* single-layer CuInP2S6 with the CuInP2S6 structure, biaxial strain ε = +4%, uniform polarization switching, fixed cell: DFT (PBEsol) (remark: not checked against measurements) switching barrier 252.21 meV per 10-atom cell